Simulation summary

RPBE predicts that distorted cubic TaN(100), bare, with adsorbed HCl (coverage 0.65 per nm², reacted: split into Cl (on Ta) and H (on Ta), 1 Cl-H bond opened) (remark: the thin slab distorts; the surface is metastable, as it has a lower form) has a shortest bond from adsorbate Cl to surface Ta of 2.42 Å.